Calculated properties

At the DFT (r2SCAN) level, an O atom (bonded to 2 In and 1 Zn at 1.85 to 2.08 Å) in amorphous form of InGaZnO4 (defect-free, quenched sample 4) (remark: such values missed their lab check; a learned potential made the glass) shows a C_Q(¹⁷O) of 4.57 MHz and an asymmetry η_Q of the quadrupole coupling tensor of 0.55.